r2SCAN+rVV10 with HSE06 band edges predicts that a tellurium dopant on a selenium site in triclinic Ge₄SeS₃ in P-1 (chemically ordered alloy, elemental reservoirs (Δμi = 0 for all species)) (remark: not checked against measurements) has a formation energy (EF = Eg/2) of 0.66 eV and a thermodynamically stable charge state at EF = E_VBM + Eg/2 of 0.00 e.

r2SCAN+rVV10 with HSE06 band edges predicts that Sn on Mg's site in Mg3CdTe4 in P-43m (an ordered alloy, with the pure elements as reservoirs) (remark: not checked against measurements) has a formation energy (EF = Eg/2) of 2.58 eV and a thermodynamically stable charge state at EF = E_VBM + Eg/2 of 0.00 e.

r2SCAN with HSE06 band edges predicts that an interstitial silver atom in cubic BAs (each chemical potential set to the energy per atom of the pure element) (remark: a lower state may be missing; not checked against measurements) has a formation energy (EF = Eg/2) of 6.50 eV and a thermodynamically stable charge state at EF = E_VBM + Eg/2 of 1 e.

rev-vdW-DF2 with HSE06 band edges gives a lanthanum dopant on a silicon site in orthorhombic Si₂CN₄ in Aea2 (each chemical potential set to the energy per atom of the pure element) (remark: not converged with the cell's size; not checked against measurements) a formation energy (EF = Eg/2) of 0.05 eV and a thermodynamically stable charge state at EF = E_VBM + Eg/2 of -1 e.